Computed values

At the DFT (r2SCAN) level, La3Mg2Pt2AuIn (space group No. 38) shows an average La Bader charge of 1.43 e, an average Mg Bader charge of 1.39 e, an average Pt Bader charge of -2.18 e, an average Au Bader charge of -2.46 e and an average In Bader charge of -0.25 e. At the DFT (r2SCAN) level, NaRaTiNbO6 (space group No. 216) shows an energy above the hull (EAH) of 53 meV atom⁻¹, an E_coh per atom of 6.04 eV/atom, a density of 6.30 g cm⁻³ and a formation energy per atom including spin-orbit coupling of -2.973 eV/atom.